Computed values

Compound & Case & Theory & Remark & B 1s core-level binding energy (CLBE, Fermi-level reference, aligned to one measured peak) [eV] \\
\hline
clean Ta(110) & B atom (in B2H4; bonded to 2 H and B, and to 3 Ta of the surface; one of 2 alike) of reacted B2H6 (split into 2 × BH2 (on Ta) and 2 × H (on Ta)), adsorbate coverage of 0.81 per nm² & RPBE ΔSCF on r2SCAN+rVV10 geometries & its lab check passed, but had no case like this; other products may be lower & 188.15 \\